Q: What does r²SCAN ΔSCF on HSE06 geometries give for a Ga atom (bonded to 3 N at 1.87 to 1.88 Å and 1 H at 1.93 Å; bonded to the added H; 3.3 Å into the GaN from the interface at the N face (000-1) of GaN) at interstitial H (charge +1; 5.2 Å into the GaN from the interface at the N face (000-1) of GaN) in a stack of GaN with Si₃N₄ films on its polar faces (remark: atoms' shifts narrowly missed their lab check; one small model of the interface)?
A: The ΔE_B(Ga 2p) with respect to the mean E_B inside the GaN without the defect is 1.37 eV.

Q: What does HSE06 ΔSCF on r²SCAN geometries give for the complex formed by a Li substitutional on Ga and an O vacancy (Li_Ga–V_O) in β-gallium oxide (space group C2/m) (charge -2, on the O site with 3 Ga at 1.84 to 1.94 Å and the Ga site with 6 O at 1.94 to 2.07 Å, atom: Ga with 3 O at 1.90 to 1.95 Å and 1 Ga at 2.46 Å, 1.6 Å from the defect) (remark: such values missed their lab check, which had only other elements)?
A: The Ga 2p BE shift referenced to the same crystallographic site in the pristine host is -1.01 eV and the Ga 2p BE shift referenced to the mean over Ga sites in the pristine host is -0.96 eV.

Task: estimate the LAK ΔSCF on r²SCAN geometries result for a metal with a share of the trapped electrons at interstitial H (charge -1; with two electrons trapped on metals) in amorphous gallium zinc oxide with an atomic Ga:Zn ratio of 1:2 (remark: not checked against measurements; a learned potential made the glass; without the cell's charged background, about 0.2 eV higher per unit of positive charge; some sites may ionize in a larger cell; some sites aren't minima in HSE06; most sites include a lasting rearrangement of the glass; most sites are probably less stable than at charge +1).
Answer: avg. ΔBE(Ga 2p) (18 Ga sites, vs. mean Ga BE of the defect-free film) -0.70 eV, Ga 2p BE shift vs. the defect-free film's Ga mean (lowest of 18 Ga sites) -1.29 eV and highest Ga 2p core-level shift among 18 Ga sites, relative to the mean Ga 2p binding energy of the defect-free film 0.09 eV

Task: estimate the HSE06 ΔSCF on r²SCAN geometries result for the complex formed by an In substitutional on Ga and H at an interstitial site (In_Ga–Hᵢ) in GaN (gallium nitride) (charge +1, atom: Ga with 4 N at 1.91 to 2.04 Å, 2.1 Å from the defect) (remark: such values missed their lab check, which had only other elements).
Answer: ΔBE(Ga 2p) vs. defect-free bulk 0.77 eV

Task: estimate the LAK ΔSCF on r²SCAN geometries result for a Ga atom (neighbours O at 1.82, 1.86 and 1.87 Å; H at 1.59 Å; nearest metal Zn at 3.11 Å; 1.59 Å from the defect) at interstitial H (charge -1; as H on metal; nearest metals Ga at 1.6 Å, Zn at 1.8 Å, Ga at 2.8 Å, Ga at 2.9 Å and In at 3.1 Å) in amorphous In-Ga-Zn oxide (In:Ga:Zn = 1:4:1) (remark: not checked against measurements; a learned potential made the glass; usually not the lowest form at this charge; includes a lasting rearrangement of the glass; without the cell's charged background, about 0.2 eV higher per unit of positive charge).
Answer: gallium 2p core-level binding energy minus its mean value in the film without defects -0.47 eV

Task: estimate the LAK ΔSCF on r²SCAN geometries result for a Ga atom (with a share of the trapped electrons; neighbours O at 1.94, 1.99 and 2.13 Å; nearest metal Ga at 2.92 Å; 1.89 Å from the defect) at an O vacancy (charge 0; the missing O was bonded to 3 Ga; nearest metals Ga at 1.9 Å, Ga at 2.2 Å, Ga at 2.4 Å, Ga at 2.6 Å and Ga at 3.9 Å) in amorphous indium gallium oxide with an atomic In:Ga ratio of 1:5 (remark: not checked against measurements; a learned potential made the glass).
Answer: gallium 2p core-level binding energy minus its mean value in the film without defects -1.29 eV

Task: estimate the r²SCAN ΔSCF on HSE06 geometries result for a Ga atom (bonded to 3 N at 1.97 to 2.00 Å and 1 Ga at 2.66 Å; 1.8 Å from the defect's centre; 3.6 Å into the GaN from the interface at the Ga face (0001) of GaN) at an N vacancy (charge -1; 3.9 Å into the GaN from the interface at the Ga face (0001) of GaN) in a stack of GaN with SiO₂ films on its polar faces (remark: atoms' shifts narrowly missed their lab check; one small model of the interface).
Answer: Ga 2p BE shift vs. the same atom without the defect -0.75 eV

Q: What does r²SCAN ΔSCF on HSE06 geometries give for a Ga atom (bonded to 4 O at 1.81 to 2.00 Å; 2.6 Å from the defect's centre; 4.6 Å into the amorphous InGaZnO4 from the interface) at a Ga vacancy with added 2 H (charge +1; 2.1 Å into the amorphous InGaZnO4 from the interface) in a stack of amorphous InGaZnO₄ with an amorphous SiO₂ overlayer (remark: atoms' shifts narrowly missed their lab check; one small model of the interface; includes a wider rearrangement of the stack; an unsure alignment; atoms move off their sites)?
A: The Ga 2p BE shift vs. the same atom without the defect is 0.90 eV.

Task: estimate the PBEsol ΔSCF on r²SCAN geometries result for the complex formed by an As-on-Ga antisite and a Sn substitutional on Ga (As_Ga–Sn_Ga) in GaAs (gallium arsenide) (charge +1, atom: Ga with 4 As at 2.44 to 2.47 Å, 4.0 Å from the defect) (remark: such values missed their lab check, which had only other elements; one k-point can split like atoms by about 0.3 eV).
Answer: ΔBE(Ga 2p) vs. defect-free bulk 0.28 eV

Q: What does LAK ΔSCF on r²SCAN geometries give for the nearest metal to an H on metal at an O vacancy holding one H (charge -1; with two electrons trapped on metals) in amorphous multicomponent oxide with In, Ga and Zn cations in a mole ratio of 1:1:4 (remark: not checked against measurements; a learned potential made the glass; without the cell's charged background, about 0.2 eV higher per unit of positive charge; most sites may ionize in a larger cell; some sites include a lasting rearrangement of the glass; most sites are probably less stable than at charge +1)?
A: The avg. ΔBE(Ga 2p) (5 Ga sites, vs. mean Ga BE of the defect-free film) is 0.03 eV, the Ga 2p BE shift vs. the defect-free film's Ga mean (lowest of 5 Ga sites) is -0.26 eV, the highest Ga 2p core-level shift among 5 Ga sites, relative to the mean Ga 2p binding energy of the defect-free film is 0.23 eV, the avg. ΔBE(Zn 2p) (16 Zn sites, vs. mean Zn BE of the defect-free film) is 0.14 eV, the Zn 2p BE shift vs. the defect-free film's Zn mean (lowest of 16 Zn sites) is -0.54 eV and the highest Zn 2p core-level shift among 16 Zn sites, relative to the mean Zn 2p binding energy of the defect-free film is 0.62 eV.

Task: estimate the LAK ΔSCF on r²SCAN geometries result for a Ga atom (with a share of the trapped electrons; neighbours O at 1.86, 1.89 and 1.94 Å; nearest metal Ga at 2.48 Å; 1.39 Å from the defect) at an O vacancy with one H 2.1 Å away (charge -1; as H on metal; the missing O was bonded to 2 Ga and 1 Zn; the metals nearest to the vacant site are Ga at 1.4 Å, Ga at 1.4 Å, Zn at 2.1 Å, In at 3.1 Å and Zn at 3.1 Å) in amorphous multicomponent oxide with In, Ga and Zn cations in a mole ratio of 1:1:2 (remark: not checked against measurements; a learned potential made the glass; metals trap two of the electrons, and in HSE06 such forms are almost never as stable as charge +1; without the cell's charged background, about 0.2 eV higher per unit of positive charge).
Answer: gallium 2p core-level binding energy minus its mean value in the film without defects -0.65 eV

Q: What does PBEsol ΔSCF on r²SCAN geometries give for an Au substitutional on Ga (Au_Ga) in CuAu-I ordered In₀.₅Ga₀.₅As (space group P4̄m2) (In and Ga in alternate (001) planes (the real alloy is mostly random), charge 0, atom: Ga with 4 As at 2.43 to 2.49 Å, 4.3 Å from the defect) (remark: such values missed their lab check, which had only other elements; one k-point can split like atoms by about 0.3 eV; less sure, as charge may have moved towards the hole)?
A: The ΔBE(Ga 2p) vs. defect-free bulk is -0.16 eV.

Task: estimate the LAK ΔSCF on r²SCAN geometries result for a Ga atom (neighbours O at 1.86, 1.87 and 1.90 Å; H at 1.61 Å; nearest metal Ga at 3.18 Å; 1.61 Å from the defect) at an O vacancy holding one H (charge +1; as H on metal; the missing O was bonded to 3 In and 1 Ga; nearest metals Ga at 1.9 Å, In at 2.3 Å, In at 2.6 Å, In at 2.7 Å and Ga at 3.6 Å) in amorphous indium gallium oxide with an atomic In:Ga ratio of 1:1 (remark: not checked against measurements; a learned potential made the glass; without the cell's charged background, about 0.2 eV higher per unit of positive charge).
Answer: gallium 2p core-level binding energy minus its mean value in the film without defects 0.83 eV

Task: estimate the HSE06 ΔSCF on r²SCAN geometries result for a Ga atom (with a share of the trapped electrons; neighbours O at 1.96, 2.00, 2.02 and 2.02 Å; nearest metal In at 2.77 Å; 1.91 Å from the defect) at an O vacancy holding one H (charge -1; as H on metal; the missing O was bonded to 1 In and 2 Ga; nearest metals In at 1.7 Å, Ga at 1.9 Å, Ga at 2.4 Å, In at 3.2 Å and Ga at 3.4 Å) in amorphous indium gallium oxide with an atomic In:Ga ratio of 2:1 (remark: not checked against measurements; a learned potential made the glass; it may ionize in a larger cell; metals trap two of the electrons, and in HSE06 such forms are almost never as stable as charge +1; without the cell's charged background, about 0.2 eV higher per unit of positive charge).
Answer: gallium 2p core-level binding energy minus its mean value in the film without defects -0.86 eV

Q: What does LAK ΔSCF on r²SCAN geometries give for a Ga atom (neighbours O at 1.84, 1.88 and 1.95 Å; H at 1.54 Å; nearest metal Zn at 2.86 Å; 1.54 Å from the defect) at an O vacancy holding one H (charge -1; as H on metal; the missing O was bonded to 2 Ga and 1 Zn; nearest metals Ga at 1.7 Å, Zn at 1.9 Å, Ga at 2.5 Å, Zn at 3.2 Å and Ga at 3.3 Å) in amorphous multicomponent oxide with In, Ga and Zn cations in a mole ratio of 1:3:6 (remark: not checked against measurements; a learned potential made the glass; it may ionize in a larger cell; metals trap two of the electrons, and in HSE06 such forms are almost never as stable as charge +1; without the cell's charged background, about 0.2 eV higher per unit of positive charge)?
A: The gallium 2p core-level binding energy minus its mean value in the film without defects is -0.06 eV.

Task: estimate the HSE06 ΔSCF on r²SCAN geometries result for a Ga atom (with a share of the trapped electrons; neighbours O at 1.85, 1.95 and 1.95 Å; nearest metal Ga at 2.46 Å; 6.24 Å from the defect) at interstitial H (charge -1; as a hydroxyl; nearest metals In at 2.7 Å, In at 2.9 Å, Ga at 3.1 Å, Ga at 3.2 Å and In at 3.2 Å) in amorphous multicomponent oxide with In, Ga and Zn cations in a mole ratio of 1:2:1 (remark: not checked against measurements; a learned potential made the glass; metals trap two of the electrons, and in HSE06 such forms are almost never as stable as charge +1; includes a lasting rearrangement of the glass; without the cell's charged background, about 0.2 eV higher per unit of positive charge).
Answer: gallium 2p core-level binding energy minus its mean value in the film without defects -0.52 eV